Computed values

When the transition state in the aqueous cleavage of the Sn-O bond of Sn(CH3)(OH)2-OSn(OH)2CH3 (a cluster model of a tin-oxo resist) by water (3 further explicit waters, in pure water, hydrolysis; at this point: Sn-O breaks) is calculated with ωB97M-V/SMD//B3LYP-D4, the Sn-O Wiberg bond order (bond to the leaving group) is 0.06. When the intermediate in the aqueous cleavage of the Sn-O bond of Sn(OH)F2-OSn(OH)3 (a cluster model of SnO2) by H2O2 (keeping its O-O bond) (3 further explicit waters, etchant at 1 mol/L, a path on which the metal first binds the new group; at this point: with the bond whole and a new group other than water on the metal) is calculated with ωB97M-V/SMD//B3LYP-D4, the Sn-O Wiberg bond order (bond to the leaving group) is 0.41, the charge of the central Sn in Knizia's intrinsic atomic orbital scheme is 2.04 e and the leaving-oxygen IAO charge is -0.85 e.